First-principles data

When tungsten triselenide (WSe$_{3}$) [Pm-3m] (+2.4% biaxial strain in the (001) plane) is calculated with r²SCAN (remark: doubtful: the k-mesh, or the interpolation on it, may be too coarse), the shortest W–neighbor distance in the first coordination shell is 2.428 angstrom and the strain along the (001) plane normal is -1.313 %. When NiWO4 [P2/c] is calculated with HSE (remark: not the ground state), the shortest W–neighbor distance in the first coordination shell is 1.789 angstrom and the longest W–X distance (X = first-shell neighbor) is 2.115 angstrom.